Calculated properties

At the r²SCAN level, Re₃NiB [P6₃/mmc] shows a mass density of 16.71 g/cm^3, an E_hull (compound itself excluded from the hull) of 329 meV per atom, a cohesive energy E_c of 6.59 eV per atom and a D(E_F) of 0.62 per eV per atom.